BaZnOTe (space group P6_3mc, no. 186) / DD-r2SCANH with spin-orbit coupling / computed energy gap 3.40 eV
Sr2RuH6 (space group Fm-3m) / DFT-PBE / bulk elastic modulus 49 GPa
LiFeSiO4 (space group Pc, no. 7) / r2SCAN+U / atomic volume 12.2 Å^3/atom
La2Rh9B6 (space group P6/mmm, no. 191) / DFT-PBE / heat of formation -0.65 eV/atom
RbReN3Cl5 (space group Immm, no. 71), element: Re / r2SCAN+U+V / mean Hubbard parameter U from r2SCAN linear-response calculations 3.08 eV / average intersite interaction V with the ligands from r2SCAN linear-response theory 0.30 eV
AuTeBr7 (space group P-1, no. 2) / r2SCAN+rVV10 / atomic volume 32.8 Å^3/atom
Mg3Co5B2 (space group Pbam, no. 55), spin-unpolarized / DFT-r2SCAN / atomic volume 11.0 Å^3/atom
TaMn (space group Pm-3m, no. 221) / DFT-r2SCAN / volumetric mass density 13.87 g cm⁻³ / energy above the lowest-energy combination of other phases -63 meV per atom / cohesive energy 5.72 eV/atom / density of states at the Fermi energy 0.22 per eV per atom